Calculations on an isolated Ru adatom on Cu(111) with 25% Mn in the top layer with r²SCAN+rVV10 (remark: not checked against measurements; functionals disagree on its spin; the added element's arrangement is assumed) yield a hopping diffusion barrier in the easiest direction of 0.347 eV and a barrier for exchange with a surface atom of 0.755 eV.